Computed values

PdFe2 (I4/mmm, tetragonal) | PW91 | computed band gap 0.00 eV
Al2VSbO8 (P3m1, trigonal), SL with (m, n) = (2, 2) | DFT-PBE | formation energy -2.25 eV/atom